## monoclinic SCl2 (No. 4)
r2SCAN+D4 results
net moment: 0.00 μB/atom

## Mn8Co3Pt5 (Pm-3m)
r²SCAN results
net moment: 2.32 μB/atom